Calculated properties

compound & space group & system & method & remark & result \\
\hline
InF3(01-12) & - & ligand transfer F* + Zn(CH3)2 → CH3* + ZnF(CH3), which hands CH3 to a top In atom (originally bonded to 6 F), 1.17 nm² cell & RPBE//r²SCAN+rVV10 & not checked against measurements; the product has a lower form & ΔE_rxn (separated reactants → separated products) 0.65 eV; desorption energy (E_des) of the gas-phase product 0.96 eV \\
MoO₂Cl₂/ZrN(100) adsorption system with a bare substrate & - & intact molecule, surface coverage 0.73 nm^-2 & r²SCAN+rVV10 & - & E_def,surf 1.53 eV; adsorbate preparation energy 5.90 eV; interaction energy of adsorbate and substrate frozen in their adsorbed geometries -14.08 eV; nonlocal dispersion contribution to the adsorption energy -0.54 eV; ΔE_ZPE on adsorption 0.01 eV; highest harmonic wavenumber of the adsorbate 693 1/cm \\
dicobalt hexacarbonyl tert-butylacetylene adsorbed on Ir(111), with a quarter layer of O in fcc hollows (2×2) & - & intact molecule, surface coverage 0.98 nm^-2 & r²SCAN+rVV10 & at best metastable, as a reacted form is lower in r2SCAN+rVV10 & largest adsorption-induced change in Co-Co bond length 0.255 Å; largest C-H bond length change upon adsorption 0.190 Å \\
MgO & Fm-3m & N on O's site next to a vacancy of Mg, charge 0, spin 1/2, about Cs symmetry, nucleus: Mg with 5 O at 2.00 to 2.15 Å, 2.55 Å from the atom with the most spin & PBEsol on HSE06 geometries & this charge is never the stable one & e²qQ/h for ²⁵Mg 9.88 MHz; ∫(ρ↑ − ρ↓) dV over the atom's Voronoi cell 0.006 electrons \\
the reaction 9/13 ZrAl3(s) + Al(CH3)3(g) → 10/13 Al4C3(s) + 9/13 ZrC(s) + 9/2 H2(g) & - & - & r²SCAN+rVV10//rev-vdW-DF2 & this method missed its lab check, putting depositions too far uphill & reaction energy (electronic) 0.12 eV; reaction free energy at 200 °C with each gas at 1 bar -2.06 eV; reaction free energy at 300 °C with each gas at 1 bar -2.35 eV; reaction free energy at 400 °C with each gas at 1 bar -2.65 eV \\
a Ga dangling bond (backed by two As and one O) with added Cl near the interface of Al2O3 on cation-terminated In0.5Ga0.5As(001) & - & 0.3 Å into the In0.5Ga0.5As from interface 2, the lower cation-terminated (001) face of In0.5Ga0.5As against Al2O3 & HISS & one site in one model; the site was built around H, so may be tight; a lower structure may be missing; the passivant also bonds to other atoms; not checked against measurements & ΔE_rxn for passivation at E_F = (E_C + E_V)/2 of In₀.₅Ga₀.₅As (molecular Cl₂ reservoir, negative = exothermic) -1.82 eV; reaction energy for defect + HCl → passivated defect + 1/2 H₂ (negative if exothermic), Fermi level at midgap of In₀.₅Ga₀.₅As -0.80 eV \\
the reactant complex of the gas-phase ligand exchange WO2Cl2 + Ga(CH3)3 → WO2(CH3)Cl + Ga(CH3)2Cl & - & singlet & ωB97X-D3(BJ) & - & r(Ga–Cl) for the bond made in the reaction 3.87 Å; bond order (Mayer) of the Ga–Cl bond formed on going from reactants to products 0.00 \\
amorphous In-Ga-Zn oxide (In:Ga:Zn = 1:3:6) & - & O atom (bonded to 1 Ga and 2 Zn at 1.83 to 1.97 Å) (the lower in coupling of 2 such), defect-free, quenched sample 8 & r²SCAN with semicore states & such values missed their lab check; a learned potential made the glass & ¹⁷O quadrupole coupling C_Q (eQV_zz/h) 4.18 MHz \\
wurtzite gallium nitride & - & Be interstitial paired with a Fe-on-Ga substitution (Beᵢ–Fe_Ga), charge +1, spin 2, about Cs symmetry, nucleus: N with 1 Be at 1.65 Å, 3 Ga at 1.98 to 2.03 Å and 1 Fe at 2.19 Å, 2.19 Å from the atom with the most spin, mean of 2 alike & PBEsol on HSE06 geometries & - & ¹⁴N Fermi contact hyperfine constant 4.41 MHz; ¹⁴N anisotropic hyperfine constant b (A∥ = a + 2b) 0.90 MHz; ∫(ρ↑ − ρ↓) dV over the atom's Voronoi cell 0.076 electrons \\
the reaction HCO* → CO* + H* on Si-terminated HfSi(210) (axes b < c < a) & - & - & rev-vdW-DF2 & this method missed its lab check & reaction barrier measured from the adsorbed reactant 0.62 eV \\
4H-SiC & P63mc & B on Si's site next to interstitial F, 4H polytype, charge -1, spin 1/2, on the quasi-cubic site of Si, about C1 symmetry, nucleus: Si with 4 C at 1.80 to 1.91 Å, 1.8 Å from the atom with the most spin & DD-PBE0 on HSE06 geometries & this charge is never the stable one & ∫(ρ↑ − ρ↓) dV over the atom's Voronoi cell 0.048 electrons \\
non-crystalline In-Ga oxide of metal composition In:Ga = 1:5 & - & O atom (bonded to 3 Ga; 3.65 Å from the defect) at an O vacancy (charge +2; the missing O was bonded to 1 In and 2 Ga; nearest metals Ga at 2.1 Å, Ga at 2.3 Å, In at 2.4 Å, Ga at 3.1 Å and Ga at 3.2 Å) & LAK on r²SCAN geometries & such values missed their lab check; a learned potential made the glass; includes a lasting rearrangement of the glass & ¹⁷O quadrupole coupling C_Q (eQV_zz/h) 6.00 MHz \\
AlSb (F-43m) with Si on 1.56% of the Al sites (2.7×10²⁰ cm⁻³) & - & periodic array of neutral dopants, at the undoped r2SCAN+rVV10 lattice, no spin-orbit coupling & LAK on r²SCAN geometries & not checked against measurements & theoretical in-gap impurity band centroid above the valence band edge 1.56 eV; theoretical bottom of the impurity band in the band gap, measured from the valence band maximum 1.29 eV; theoretical highest energy of the in-gap dopant band relative to the VB edge 1.65 eV; fractional occupancy f of the in-gap impurity band 50 %; fraction of the in-gap impurity band localized on Si 17 %; in-gap IB weight on the NN atoms of Si 40 % \\
non-crystalline In-Zn oxide of metal composition In:Zn = 1:5 & - & Zn atom (neighbours O at 1.94, 2.00 and 2.02 Å; H at 1.61 Å; nearest metal In at 2.85 Å; 1.61 Å from the defect) at an O vacancy with one H 4.0 Å away (charge -1; as H on metal; the missing O was bonded to 4 Zn; the metals nearest to the vacant site are In at 1.9 Å, Zn at 2.0 Å, Zn at 2.0 Å, Zn at 2.0 Å and In at 3.2 Å) & LAK on r²SCAN geometries & such values missed their lab check; a learned potential made the glass; it may ionize in a larger cell; metals trap two of the electrons, and in HSE06 such forms are almost never as stable as charge +1 & nuclear quadrupole coupling constant C_Q of ⁶⁷Zn 11.5 MHz; quadrupole asymmetry parameter η 0.85 \\
Zn_5/Si(100)-p(2×2), clean, asymmetric dimers & - & lowest-lying isomer found, unreacted with the support & rev-vdW-DF2 & the same calculation in r2SCAN+rVV10 missed its lab check & energy released per atom when isolated adatoms aggregate into the cluster (positive if exothermic) 0.12 eV; energy to remove one atom from the cluster as an isolated adatom 0.42 eV; E/atom above the bulk metal -0.09 eV; E_b = (E_slab + n E_atom − E_cluster/slab)/n 1.19 eV; energy cost of dividing into two surface-bound clusters with 3 and 2 atoms 0.55 eV \\
non-crystalline In-Zn oxide of metal composition In:Zn = 5:1 & - & O atom (bonded to 2 In and 2 Zn; 2.85 Å from the defect) at interstitial H (charge -1; as H on metal; nearest metals In at 1.9 Å, In at 1.9 Å, In at 3.2 Å, In at 3.2 Å and In at 3.5 Å) & r2SCAN & such values missed their lab check; a learned potential made the glass; usually not the lowest form at this charge; includes a lasting rearrangement of the glass & ¹⁷O quadrupole coupling C_Q (eQV_zz/h) 1.77 MHz; quadrupole asymmetry parameter η 0.67 \\
SiH₂I₂ on Ni/Si-terminated NiSi(111) with preadsorbed acac (1.9 nm⁻²) & - & 1.54 nm² cell, acac: acetylacetonate & r²SCAN+rVV10//rev-vdW-DF2 & the same calculation in rev-vdW-DF2 missed its lab check on clean surfaces & binding energy to the surface (negative if bound) -0.67 eV \\
W diffusion along the Σ17 (530)[001] symmetric tilt grain boundary in bcc Mo & - & - & r2SCAN & this method missed its lab check & migration barrier of the W_Mo–V_Mo complex in the [001] direction 1.67 eV; migration barrier of the W_Mo–V_Mo complex in the [3-50] direction 1.67 eV; migration activation energy E_m of interstitial(cy) W parallel to [001] 1.17 eV \\
non-crystalline In-Ga oxide of metal composition In:Ga = 2:1 & - & In atom (bonded to 6 O at 2.09 to 2.31 Å), sample 3, generated by quenching, no defect introduced & LAK on r²SCAN geometries & such values missed their lab check, which had only other elements; a learned potential made the glass & ¹¹⁵In NMR quadrupolar coupling parameter C_Q -118 MHz \\
non-crystalline In-Zn oxide of metal composition In:Zn = 1:3 & - & O atom (of a hydroxyl; neighbours Zn at 2.04 Å (which has 4 O), Zn at 2.14 Å (5 O), In at 2.21 Å (6 O); H at 1.015 Å; 1.01 Å from the defect) at interstitial H (charge -1; as a hydroxyl; nearest metals Zn at 2.3 Å, Zn at 2.5 Å, Zn at 2.7 Å, In at 2.7 Å and In at 2.7 Å) & r²SCAN ΔSCF & a learned potential made the glass; it may ionize in a larger cell; metals trap two of the electrons, and in HSE06 such forms are almost never as stable as charge +1; without the cell's charged background, about 0.2 eV higher per unit of positive charge & O 1s XPS binding energy shift vs. the mean over O atoms in the defect-free film 0.83 eV \\
Nb adatom on a freestanding 2H-WSe₂ monolayer & - & - & dielectric-dependent range-separated hybrid r²SCAN & the same atoms are lower as another defect; such values missed their lab check & E(+1/0) - E_VBM 1.15 eV; E_CBM - E(+1/0) 1.43 eV; (+1/0) charge transition level relative to the vacuum level -4.62 eV; E(0/−1) - E_VBM 2.30 eV; E_CBM - E(0/−1) 0.27 eV; (0/-1) charge transition level relative to the vacuum level -3.46 eV \\
amorphous oxide with a metal composition of In:Ga:Zn = 1:4:1 & - & In atom (bonded to 6 O; 3.84 Å from the defect) at an O vacancy with one H 2.5 Å away (charge +1; as H on metal; the missing O was bonded to 3 Ga; the metals nearest to the vacant site are Ga at 1.8 Å, Ga at 2.2 Å, Ga at 2.3 Å, Zn at 2.8 Å and Ga at 3.1 Å) & r2SCAN & such values missed their lab check, which had only other elements; a learned potential made the glass & ¹¹⁵In NMR quadrupolar coupling parameter C_Q -127 MHz; quadrupole asymmetry parameter η 0.09 \\
α-molybdenum trioxide & - & Al interstitial (Alᵢ) & DD-RSH-CAM & a lower state may be missing; a less sure level; this method missed its lab check & E(+3/+2) - E_VBM 2.78 eV; E_CBM - E(+3/+2) 1.87 eV \\
surface step TiI_ads → Ti_ads + I_ads on Al₃Ti(110) (Al-terminated) with 10.7 C per nm² preadsorbed & - & in-plane cell area 1.4 nm² & harmonic transition-state theory on rev-vdW-DF2 & this method missed its lab check on clean surfaces' barriers; the surface itself rearranges; the layer has a lower arrangement that the search missed; may include a further rebuilding of the surface & log10 of the forward rate coefficient in s⁻¹ at 200 °C 9.3; log10 of the forward rate coefficient in s⁻¹ at 300 °C 9.8; log10 of the forward rate coefficient in s⁻¹ at 400 °C 10.1 \\